Computed values

crystal  symmetry  functional  remark  wavenumber of the lowest-lying optical phonon at the Brillouin zone centre (negative if imaginary) [1/cm]
tetragonal ordered SrHf0.5Ti0.5O3  I4/m  SevenNet-0 (machine-learned potential)  -  -52.14
trigonal barium titanium niobium sulfide (Ba2TiNbS6)  P-3m1  MACE-MPA-0 (machine-learned potential)  -  -44.24
WMnCo2P2  Pmn21  SevenNet-l3i5 (machine-learned potential)  -  82.87
trigonal magnesium cadmium zinc oxide (MgCdZnO3)  P3m1  PBE  -  50.29
trigonal ordered Cd0.25Hg0.25Zn0.5S  P3m1  PBE  -  26.64
orthorhombic iron nickel boride (FeNi3B4)  Amm2  SevenNet-l3i5 (machine-learned potential)  doubtful: it relaxed to a cell whose proportions differ from the given one's by over 8%  106.9
monoclinic intermetallic Zn2Al3  C2/m  SevenNet-0 (machine-learned potential)  -  56.25
orthorhombic ordered W0.5Mo0.5Si2  Cmmm  LDA  -  178.9
monoclinic hafnium tin sulfide (HfSnS4)  Pc  PBEsol  -  67.91
TiRhCoAl  P4mm  PBEsol  -  162.8
rhombohedral Be3ZnS2Se2  R3m  PET-OMat-S (machine-learned potential)  -  67.07
Ti2CrN3  Immm  PBEsol  -  141.3
orthorhombic Si3Ge2Sn  Imm2  PET-MAD-S 1.6 (machine-learned potential)  -  75.89
orthorhombic intermetallic TaW2Mo  Cmm2  EAM (force field)  -  77.77
hexagonal ordered Mg0.5Zn0.5Se  P63mc  MACE-MPA-0 (machine-learned potential)  -  35.57
trigonal intermetallic FeCoNi  P3m1  PET-OMat-S (machine-learned potential)  -  100.0